Computed values

When the sodium thioarsenate(001) surface (space group P-42_1c, no. 114) (film thickness 18.0 Å) is calculated with DFT-PBEsol, the ionization potential (IP) is 5.9 eV. We ran PBE+D3(BJ) on a sheet of 1T-VTe2 (space group P-3m1) (3 layers) and found that its magnetic moment is 0.2 μ_B/atom.